{"formula": "o-hafnia", "sg": "Pca2₁, No. 29", "case": "Ta_Hf–Si_Hf pair, most favourable atomic arrangement for each defect charge", "xc": "HSE", "remark": "not checked against measurements", "relaxation volume (charge -1, Fermi level at the valence band top) [Å³]": 2.5, "relaxation volume (charge -1, Fermi level at the conduction band bottom) [Å³]": 1.1, "slope of the formation energy with tensile biaxial strain in the (001) plane (charge -1, Fermi level at the valence band top) [meV/%]": -155, "slope of the formation energy with tensile strain under uniaxial stress along [100] (charge -1, Fermi level at the valence band top) [meV/%]": -52}
{"formula": "theta-aluminum oxide", "case": "v_Al–Sc_Al pair, ground-state configuration along the migration path", "xc": "HSE", "remark": "a rival form or path lies close; not checked against measurements", "relaxation volume (charge -3, Fermi level at the valence band top) [Å³]": 6.3, "relaxation volume (charge -3, Fermi level at the conduction band bottom) [Å³]": -15.6}